crystal & system & functional & remark & core-level W 4f7/2 binding energy (from the Fermi level, calibrated to one measured line) [eV] & core-level W 4f7/2 binding-energy shift (relative to the substrate's own line) [eV] \\
\hline
adsorbate-free W (110) facet & surface W atom (bonded to 10 W, and to Cl of the adsorbate; level with the adsorbate-free surface's top heavy atom; one of 2 alike) beside intact adsorbed ZrCl4, adsorbed at an areal density of 0.88/nm² & PBEsol ΔSCF on r2SCAN+rVV10 geometries & its lab check passed, but had no case like this; partly dissociated, with a bond stretched by over 18% & 31.23 & -0.16 \\